First-principles data

Mg2Cd2STe3 (space group Cm), -2.4% biaxial strain in the (001) plane
functional: r2SCAN
lowest zone-center optical phonon frequency (negative if imaginary): 30.41 cm-1
ε$_{∞}$ (isotropic average): 5.788
directionally averaged long-wavelength refractive index: 2.406

Ba-Mg-Cu compound BaMg$_{2}$Cu$_{2}$ (space group I4/mmm, no. 139)
functional: LDA
volume: 21.8 A^3/atom

purple plague (AuAl2) (space group Fm-3m)
functional: r2SCAN
mean density of states in a window of roughly ±0.2 eV centred on E$_{F}$: 0.294 states/eV per atom
average Fermi velocity: 11.25 10⁵ m/s

Y-Sc-Ni-Ga compound YScNi$_{4}$Ga$_{2}$ (space group P$\bar{6}$m2, no. 187)
functional: PBEsol
volume: 14.9 A^3/atom

LaLuS2 (space group R3m)
functional: PET-OMat-S (machine-learned potential)
volume: 22.7 A^3/atom

La-Cu-Al-Ga compound LaCuAl$_{2}$Ga (space group I4mm, no. 107), +3% biaxial strain in the (001) plane
functional: MACE-MPA-0 (machine-learned potential)
total energy per atom referenced to zero strain: 12.41 meV per atom
half-trace of the in-plane stress tensor (compression negative): 3.262 GPa

Zn$_{3}$HgSSe$_{3}$ (space group P3m1, no. 156)
functional: PBEsol
elastic constant C$_{33}$: 122.7 GPa
elastic constant C$_{44}$: 20.03 GPa
ν (Hill average): 0.331
longitudinal sound speed in the polycrystalline material: 3.952 km s⁻¹
speed of sound (shear waves, polycrystal): 1.986 km s⁻¹
elastic Debye temperature θ$_{D}$: 233.1 K

ZrBaAsPO$_{8}$ (space group Cm, no. 8), -1.6% biaxial strain in the (001) plane
functional: r2SCAN
remark: without LO-TO splitting
highest-frequency Γ mode without LO–TO splitting: 1150 cm-1

In$_{4}$PAs$_{2}$Sb (space group P$\bar{4}$m2, no. 115)
functional: PBEsol
Hill-averaged shear modulus G$_{H}$: 24.87 GPa
aggregate Young's modulus Y (VRH): 64.70 GPa
elastic constant C$_{11}$: 91.76 GPa
elastic constant C$_{12}$: 28.41 GPa
elastic constant C$_{13}$: 42.99 GPa
elastic constant C$_{33}$: 75.55 GPa

zirconium silicide Zr$_{5}$Si (space group R32, no. 155)
functional: HSE06
remark: without LO-TO splitting
highest-frequency Γ mode without LO–TO splitting: 318 cm-1

Mg2Cd2TeS3 (space group Pm)
functional: PET-MAD-S 1.6 (machine-learned potential)
Hill-averaged shear modulus G$_{H}$: 11.94 GPa
aggregate Young's modulus Y (VRH): 31.58 GPa
frequency of the highest optical mode at Γ in the computed cell: 364.3 cm-1
energy relative to the composition-weighted average of MgCdTe$_{2}$ and MgCdS$_{2}$ in their Pm forms: -9.234 meV per atom
ν (Hill average): 0.322
longitudinal sound speed in the polycrystalline material: 3.486 km s⁻¹

Hf2NbV5S12 (space group P1), +1.2% biaxial strain in the (001) plane
functional: HSE06
lowest zone-center optical phonon frequency (negative if imaginary): 62.99 cm-1

KICl2 (space group P63/mmc)
functional: HSE06
theoretical minimum vertical band gap: 3.185 eV

SnCu$_{4}$SiS$_{6}$ (space group Cm, no. 8), -2.4% biaxial strain in the (001) plane
functional: HSE06
lowest zone-center optical phonon frequency (negative if imaginary): 63.80 cm-1

Ga5P3As2 (space group Cm), at 1 GPa
functional: PBEsol
remark: doubtful
ε$_{∞}$ (isotropic average): 11.59
directionally averaged long-wavelength refractive index: 3.405

Co-Cu-Pt compound CoCuPt$_{8}$ (space group Cmmm, no. 65)
functional: EAM (force field)
B$_{0}$: 256 GPa

NbCu (space group P2/m)
functional: LDA
mean density of states in a window of roughly ±0.2 eV centred on E$_{F}$: 0.813 states/eV per atom

zirconium tantalum nitride Zr$_{2}$TaN$_{3}$ (space group Immm, no. 71)
functional: r2SCAN+D3(BJ)
volume: 11.4 A^3/atom

HgAg$_{2}$Cl$_{2}$Br$_{2}$ (space group C2, no. 5), +2.25% shear strain between [001] and [010]
functional: GFN1-xTB (tight binding)
theoretical band gap E$_{g}$: 3.03 eV

In$_{2}$Ga$_{2}$AsSb$_{3}$ (space group R3m, no. 160)
functional: PBEsol
lowest zone-center optical phonon frequency (negative if imaginary): 29.49 cm-1

sodium silver bromide Na$_{2}$Ag$_{3}$Br$_{5}$ (space group C2/m, no. 12)
functional: GAM
E$_{f}$: -0.96 eV per atom

Ga$_{3}$PSb$_{2}$ (space group P3m1, no. 156)
functional: PBEsol
lowest zone-center optical phonon frequency (negative if imaginary): 40.23 cm-1

CuInSSe (space group I212121), -1.5% uniaxial strain along [001]
functional: CHGNet 0.3.0 (machine-learned potential)
total energy per atom referenced to zero strain: 0.211 meV per atom
σ (uniaxial, tension positive): -0.198 GPa

titanium tin sulfide TiSnS$_{4}$ (space group I$\bar{4}$, no. 82), on the lattice of HfSnS4
functional: PBEsol
theoretical band gap E$_{g}$: 0.90 eV

B2 cobalt monoaluminide, +2.4% shear strain between [110] and [001]
functional: HISS
remark: without LO-TO splitting
highest-frequency Γ mode without LO–TO splitting: 371 cm-1

barium tantalum oxide Ba$_{2}$Ta$_{2}$O$_{7}$ (space group Imma, no. 74)
functional: r2SCAN+D3(BJ)
E$_{f}$: -3.28 eV per atom

sodium manganese tin sulfide Na$_{2}$MnSnS$_{4}$ (space group I$\bar{4}$, no. 82), +2% biaxial strain in the (001) plane
functional: PET-OMat-S (machine-learned potential)
frequency of the highest optical mode at Γ in the computed cell: 343.2 cm-1
total energy per atom referenced to zero strain: 1.498 meV per atom
half-trace of the in-plane stress tensor (compression negative): 0.462 GPa

Tl$_{2}$Fr$_{2}$I$_{3}$Br (space group Pm, no. 6), +1% uniaxial strain along [001]
functional: HSE06
maximum distance from Tl to its first-shell neighbors: 3.675 angstrom

Hf-Zr-Zn-Ga compound HfZrZnGa (space group I$\bar{4}$m2, no. 119)
functional: MS-B86bl
volume: 18.1 A^3/atom

rock-salt InN (space group Fm-3m)
functional: HISS
theoretical minimum vertical band gap: 3.024 eV
expt.: InN (P63mc): band gap 0.7 eV (approximate)

indium scandium gold silicide InScAu$_{2}$Si$_{2}$ (space group P$\bar{6}$m2, no. 187)
functional: LDA
E$_{f}$: -0.48 eV per atom

sodium silver aluminum sulfide NaAgAl$_{2}$S$_{4}$ (space group I$\bar{4}$, no. 82), +1% biaxial strain in the (001) plane
functional: HSE06
lowest zone-center optical phonon frequency (negative if imaginary): 61.23 cm-1